{"compound": "germanium", "system": "substitutional ruthenium, zero net charge", "method": "HSE06 hybrid DFT", "remark": "from a small supercell, whose images affect the defect strongly", "Ru-Ge bond length (4 nearest Ge atoms) [Å]": 2.38, "harmonic ruthenium–germanium stretch constant for the 4 closest germanium atoms [eV/Å²]": 9.6}